Calculated properties

Formula & Symmetry & System & Method & Remark & Result \\
\hline
Zn6SSe5 & P1 & As-for-Se substitution (site 2 of 5), 1 of 10 replaced & PBEsol & - & lattice constant a 3.888 Å; lattice constant b 6.510 Å; lattice constant c 10.47 Å; mean distance from the doped site to its 4 nearest neighbours 2.390 Å; change in volume per atom -0.373 % \\
rock-salt LaSe & Fm-3m & neutral C interstitial, 32-atom cell, Se-rich & PBE+D3 & doubtful: it includes the strain energy of another functional's geometry & formation energy 1.8 eV \\